Formula; Symmetry; Case; Method; two-signed thermoelectric power at T = 300 K [μV K⁻¹]
BaSnSb2; I-42d; temperature: 300, bands: hse06, doping: 20; Boltzmann transport in two models of scattering (r2SCAN's bands fitted to HSE06's, with spin-orbit coupling); 0.0
ordered ScTe0.5S0.5; R3m, rhombohedral; -; Boltzmann transport in two models of scattering (r2SCAN's bands fitted to HSE06's, with spin-orbit coupling); 0.0
WC-type hafnium monosulfide; -; -; Boltzmann transport in two models of scattering (r2SCAN's bands fitted to HSE06's, with spin-orbit coupling); -9
Al2Si5As2; P3m1; -; Boltzmann transport in two models of scattering (r2SCAN's bands fitted to HSE06's, with spin-orbit coupling); 484
tetragonal InTe; I4/mcm; -; Boltzmann transport in two models of scattering (r2SCAN's bands fitted to HSE06's, with spin-orbit coupling); 10
La2BiO2; Ibam; temperature: 300, bands: hse06, doping: 20; Boltzmann transport in two models of scattering (r2SCAN's bands fitted to HSE06's, with spin-orbit coupling); 0.0
HfSe; P-6m2, hexagonal; -; Boltzmann transport in two models of scattering (r2SCAN's bands fitted to HSE06's, with spin-orbit coupling); 0.0
stannite-type Cu2ZnGeTe4; -; temperature: 300, bands: hse06, doping: 20; Boltzmann transport in two models of scattering (r2SCAN's bands fitted to HSE06's, with spin-orbit coupling); -63
Ag3SbTe4; I-42m, tetragonal; temperature: 300, bands: hse06, doping: 20; Boltzmann transport in two models of scattering (r2SCAN's bands fitted to HSE06's, with spin-orbit coupling); -19
ordered Mg2.5Zn0.5Sb2; P3m1, trigonal; temperature: 300, bands: hse06, doping: 19; Boltzmann transport in two models of scattering (r2SCAN's bands fitted to HSE06's, with spin-orbit coupling); 24